DFT results

Within DFT-LDA, chalcopyrite copper thiogallate (110) (#122) (5.7 Å thick film) is found to have a calculated lowest direct bandgap of 1.389 eV. In experiments on bulk CuGaS2 (I-42d), the band gap is 2.53 eV.